Computed values

When H3 K1 O5 S1 (Pna2_1, no. 33) is calculated with r2SCAN+rVV10, the formation energy is -1.5 eV/atom.
We ran r2SCAN+rVV10 on Cs2 La3 Sb1 Te4 (R-3m, no. 166) and found that its formation energy is -1.7 eV/atom.
We ran DFT-r2SCAN on Nb1 O6 V2 (P-31m, no. 162) and found that its formation energy is -2.7 eV/atom.
When Ga3 Ge1 Y2 (Pmm2, no. 25) is calculated with DFT-r2SCAN, the formation energy is -0.8 eV/atom.